Simulation summary

- orthorhombic intermetallic VCrIr10 (space group No. 44): GGA-PBEsol formation energy from the elements -0.20 eV per atom
- LaZnPb (space group P63mc): GGA-PBEsol formation energy from the elements -0.45 eV per atom
- monoclinic Sb8SeS5 (space group No. 12): r2SCAN+D3(BJ) formation energy from the elements -0.18 eV per atom
- tetragonal Fe2InS2 (iron indium sulfide) (space group No. 139): HSE (remark: doubtful: it includes the strain energy of another functional's geometry) formation energy from the elements 0.24 eV per atom
- tetragonal intermetallic Zr8NiPtGa2 (space group No. 89): AM05 (remark: doubtful: it includes the strain energy of another functional's geometry) formation energy from the elements -0.51 eV per atom
- trigonal HfTi3Bi2P2 (hafnium titanium bismuth phosphide) (space group No. 156): SCAN+rVV10 formation energy from the elements -0.89 eV per atom
- hexagonal Ti4AlPbC2 (titanium aluminum lead carbide) (space group No. 187): LAK formation energy from the elements -0.63 eV per atom
- monoclinic In4Sb2Se9 (space group No. 8): rev-vdW-DF2 formation energy from the elements -0.42 eV per atom
- orthorhombic intermetallic SrCaPd2Al6 (space group No. 38): HSE formation energy from the elements -0.60 eV per atom
- tetragonal intermetallic TaCo4Al5 (space group No. 123): MACE-MPA-0 (machine-learned potential) formation energy from the elements -0.54 eV per atom
- MnAuIn (space group I4mm): LDA (remark: doubtful: it includes the strain energy of another functional's geometry) formation energy from the elements 0.15 eV per atom
- tetragonal YLuSb (yttrium lutetium antimonide) (space group No. 129): PET-OMAD-S (machine-learned potential) formation energy from the elements -0.82 eV per atom
- trigonal ZrSn2S6 (zirconium tin sulfide) (space group No. 162): vdW-DF formation energy from the elements -0.94 eV per atom
- hexagonal Sc4AlC2Pb (space group No. 187): PET-OMAD-S (machine-learned potential) formation energy from the elements -0.55 eV per atom
- Mg2LiAlSe4 (space group I-42m): GGA-PBEsol formation energy from the elements -1.13 eV per atom
- monoclinic Zn4HfGeO8 (space group No. 12): GGA-PBEsol formation energy from the elements -1.94 eV per atom